Simulation summary

| compound | case | theory | remark | result |
|---|---|---|---|---|
| α-cristobalite SiO2(101) with 4.9 Q³ silanols/nm² | O atom (in C4H12NOSi; bonded to C and Si; accepting an H bond from O) of the adsorbed product of the step O-SiMe2(NMe2)* + N2O → O-SiMe(NMe2)(OMe)* + N2 (earlier: SiMe2(NMe2)2 binds at O-H and loses NMe2 as HNMe2), coverage 0.61 per nm² | r2SCAN ΔSCF on r2SCAN+rVV10 geometries | not checked against measurements; the product may have lower forms | O 1s BE shift (reference: O attached to N in N2O vapor) -3.44 eV; O 1s initial-state shift vs. N-bound O in N2O(g) -1.77 eV; final-state effect on the O 1s core-electron binding energy shift from O bonded to N in gaseous N2O -1.67 eV |
| Sr interstitial in carbon-doped oxide (SiCOH) with CH3:Si = 2:3 | charge 0, mean over cells' lowest sites | r²SCAN | the glass is a bond-switching model | net atomic charge of Sr from Bader analysis 1.65 e; total magnetisation 0 Bohr magnetons |